[HSE06 (partly with r2SCAN force constants) + T-matrix and Boltzmann transport] cassiterite (tin(IV) oxide), Ca on the Sn site, direction-averaged, q = -2, n_def = 1e20 cm⁻³, carrier-phonon scattering not included (remark: the same calculation in r2SCAN missed its lab check on dopants that give free carriers; the defect's scattering is probably a little low): suppression of the phonon thermal conductivity at 300 K = 20 %, extra thermal resistivity at T = 300 K = 5.1 m K/kW
[r2SCAN + T-matrix and Boltzmann transport] IGZO (R3m), Mg interstitial, ordered cell, q = +2, no phonon-electron scattering, n_def = 1e20 cm⁻³, isotropic average (remark: this method missed its lab check on dopants that give free carriers; the defect's scattering is probably a little low; the real, disordered material conducts heat much less well; probably a little high, from the phonon mesh): suppression of the phonon thermal conductivity at 300 K = 21 %, extra thermal resistivity at T = 300 K = 11 m K/kW
[HSE06 (partly with r2SCAN force constants) + T-matrix and Boltzmann transport] cubic diamond (carbon), Se at a substitutional site, q = +2, n_def = 1 × 10²⁰ cm⁻³, no scattering by free carriers (remark: the same calculation in r2SCAN missed its lab check on dopants that give free carriers; from a small supercell, whose images affect the defect strongly): suppression of the phonon thermal conductivity at 300 K = 76 %, extra thermal resistivity at T = 300 K = 1.2 m K/kW
[HSE06 (partly with r2SCAN force constants) + T-matrix and Boltzmann transport] wurtzite aluminium nitride (P63mc), Pd on the Al site, 1×10^20 uncharged defects per cm³, each with 3 unpaired electrons, mean over directions (remark: the same calculation in r2SCAN missed its lab check; leaves out scattering by the defect's spin or reorientation): suppression of the phonon thermal conductivity at 300 K = 61 %, extra thermal resistivity at T = 300 K = 4.5 m K/kW
[PBEsol (partly with r2SCAN force constants) + T-matrix and Boltzmann transport] monoclinic HfO2 (P21/c), Si on Hf's site, neutral, Si relaxed off the site, 1e20 defects/cm³, averaged over directions (remark: the same calculation in r2SCAN missed its lab check; the host's anharmonic force constants fit less well than usual; rough, as an atom is too loosely held to be harmonic): suppression of the phonon thermal conductivity at 300 K = 43 %, extra thermal resistivity at T = 300 K = 58 m K/kW
[HSE06 (partly with r2SCAN force constants) + T-matrix and Boltzmann transport] 4H-carborundum (P63mc), W interstitial, 4H structure with 1e20 cm⁻³ charge-neutral defects, mean over crystal directions (remark: the same calculation in r2SCAN missed its lab check; from a small supercell, whose images affect the defect strongly): suppression of the phonon thermal conductivity at 300 K = 78 %, extra thermal resistivity at T = 300 K = 7.4 m K/kW
[r2SCAN + T-matrix and Boltzmann transport] wurtzite gallium mononitride (P63mc), Gd on the Ga site, isotropic average, with 1e20 neutral defects per cm³ (remark: this method missed its lab check): suppression of the phonon thermal conductivity at 300 K = 60 %, extra thermal resistivity at T = 300 K = 6.2 m K/kW
[r2SCAN + T-matrix and Boltzmann transport] zinc-blende GaP (F-43m), Cl on P's site, charge +2, no free-carrier scattering, 1e20 defects/cm³ (remark: this method missed its lab check on dopants that give free carriers; the defect's scattering is probably a little low): suppression of the phonon thermal conductivity at 300 K = 65 %, extra thermal resistivity at T = 300 K = 18 m K/kW